First-principles data

Crystal, Case, Theory, Remark, Oxygen–hydrogen bond length [Å], Oxygen–hafnium bond length [Å], Bond length between surface O and adsorbate Ta [Å], Donated H-bond length (H···O) [Å]
OH-terminated amorphous HfO2 (6.7 OH nm⁻²), "surface O atom (bonded to H and Hf, and to Ta of the adsorbate; donating an H bond to O; level with the adsorbate-free surface's top heavy atom) beside the adsorbed product of the step O-H* + Ta(NMe2)5 → O-Ta(NMe2)4* + HNMe2, areal coverage of 0.84 per square nanometer", r²SCAN+rVV10, "one small patch, and a learned potential made the glass; the product may have lower forms", 1.00, 2.14, 2.12, 1.62